First-principles data

crystal  symmetry  case  functional  remark  result
G-phase Al$_{16}$Co$_{7}$Zr$_{6}$  -  -  DFT (r2SCAN)  -  log moment slope with log volume 2.76; hydrostatic bulk modulus 137 GPa
AlAuLiY  F$\bar{4}$3m  -  r2SCAN+SOC  -  valence spin splitting 35 meV; conduction spin splitting 0.00 meV; conduction spin splitting coefficient α 0.06 eV Å
BaGaPRu  P4/nmm  99Ru nuclear gamma resonance (NGR) spectrum  DFT (r2SCAN)  -  isomer shift against Ru metal (Ru) -0.36 mm/s; quadrupole coupling (Ru) 0.47 mm/s; field gradient Vzz (Ru) 6.01 ×10²¹ V/m²; field gradient's asymmetry (Ru) 0.00
K3La2CeTe6  C2/m  -  hybrid DFT (HSE06)  -  calculated band gap 2.2 eV
Al$_{4}$Co$_{5}$Nb  P4/mmm  -  DFT (r2SCAN)  -  formation energy -0.4 eV/atom
ZrPdPtZn  I-4m2  -  DFT (r2SCAN)  -  bulk modulus 174 GPa
GeHgSe  C2/m  -  r2SCAN+rVV10  -  interband ε2 (3 eV) 13; interband ε2 (5 eV) 9.4
Br$_{6}$CsNaPa  P$\bar{3}$1c  -  r2SCAN+rVV10  -  mean Bader basin volume (Cs) 40.1 Å³; mean Bader basin volume (Na) 9.5 Å³; mean Bader basin volume (Pa) 20.8 Å³; mean Bader basin volume (Br) 43.6 Å³
Ti4MoRu3  P4/mmm  -  DFT (r2SCAN)  metallic, and in good metals electrons carry most of the heat  bulk over shear modulus 2.34; longitudinal sound speed 6.38 km/s; transverse sound speed 3.33 km/s; mean sound speed 3.72 km/s; Debye temperature 452 K; minimum lattice thermal conductivity 1.2 W/(m K)
FSe$_{2}$  P1  -  r2SCAN+SOC  -  valence spin splitting 8 meV; valence spin splitting coefficient α 0.24 eV Å; conduction spin splitting 40 meV
Co$_{2}$Pt$_{3}$Ti$_{4}$  P$\bar{3}$m1  -  DFT (r2SCAN)  -  bulk modulus 183 GPa
C8H11ClN4S  P-1  -  r2SCAN+rVV10  -  field gradient Vzz (S) -21.5 ×10²¹ V/m²; field gradient's asymmetry (S) 0.88; quadrupole coupling size (S) 36.2 MHz; highest NQR line (S) 20.3 MHz; field gradient Vzz (Cl) 32.9 ×10²¹ V/m²; field gradient's asymmetry (Cl) 0.17